Computed values

tetragonal AgCu2PSe4 (I-42m) | r²SCAN | bulk modulus 64 GPa
SrCa2Zr6N9 (C2/m) | r²SCAN | density 5.92 g/cm³ | energy above competing phases 9 meV/atom | cohesive energy 6.40 eV/atom | states at Fermi level 0.20 per eV per atom
orthorhombic LaMn2SiN (Cmcm), H in an interstitial position | r²SCAN | binding energy of one added H atom -0.47 eV | volume that one added H atom takes up 1.0 Å³ | change of the cell's net moment with one H atom added 1 μB
orthorhombic vanadium aluminum germanide (VAlGe) (Fdd2) | r²SCAN+rVV10 | density 5.79 g/cm³ | energy above competing phases 35 meV/atom | cohesive energy 4.52 eV/atom | states at Fermi level 0.30 per eV per atom
monoclinic yttrium thorium nitride (Y4ThN5) (C2/m) | r²SCAN | surface energy of the lowest termination of the easiest face 1.11 J/m² | work function of the lowest termination of the easiest face 1.60 eV
orthorhombic manganese chromate (Cmcm) | r²SCAN+U | density 3.74 g/cm³ | energy above competing phases 68 meV/atom
orthorhombic tantalum tungsten silicide (TaW5Si2) (Pmma) | r²SCAN | bulk modulus 273 GPa
trigonal magnesium palladium uranium oxide (MgPdUO6) (P312) | DD-RSH-CAM with spin-orbit coupling | computed excess of the least direct gap over the band gap by DD-RSH-CAM 0.00 eV
monoclinic Zn2TeS (Cm) | DD-r²SCANH with spin-orbit coupling | computed band gap 2.35 eV [experimental value: ZnS0.5Te0.5 (alloy): band gap = 2.36 eV]
tetragonal Bi2OS2 (P4/nmm) | rev-vdW-DF2 | net magnetic moment 0.00 μB per atom
orthorhombic Th-Ru compound ThRu3 (Cmcm) | r²SCAN | shear modulus 57 GPa | Young's modulus 153 GPa
Ca3CrN3 (Cmcm) | r²SCAN | computed band gap 0.46 eV
tetragonal yttrium bismuth selenide (Y4BiSe4) (I4/m) | r²SCAN | shear modulus 33 GPa | Young's modulus 84 GPa
tetragonal aluminium telluride (P4_2/mnm) | r²SCAN | formation energy -0.51 eV per atom [experimental value: Al2Te3 (phase not stated): formation enthalpy = -318.8 kJ/mol, or -0.6608 eV/atom (298 K)]
(211) cubic Rh-Zn-In compound Rh2ZnIn surface (Fm-3m) | r²SCAN+rVV10 | work function 4.58 eV
(001) tetragonal Hf-Pd-Hg compound HfPd2Hg surface (P4/nmm) | r²SCAN+rVV10 | work function 3.54 eV